compound  system  method  remark  result
regular Hf atom (as a self-trapping site) near the interface of amorphous HfO2 on amorphous SiO2  0.9 Å into the amorphous HfO2 from interface 2, at a site bonded to 5 O, Fermi level at the VBM of amorphous HfO2  r²SCAN  one site in one model; not checked against measurements  energy to form charge state 0 from the neutral as-built site 0.00 eV
N on O's site in a stack of monoclinic HfO2(010) between Mo(110) electrodes  7.1 Å from the electrode's outer plane at interface 1, in the monoclinic HfO2, at a site bonded to 3 Hf, 9.4×10¹³ per cm²  LAK  one site in one model; not checked against measurements  defect formation energy, E_F set by the metal electrode, μ from the total energies of the N2 and O2 molecules 3.62 eV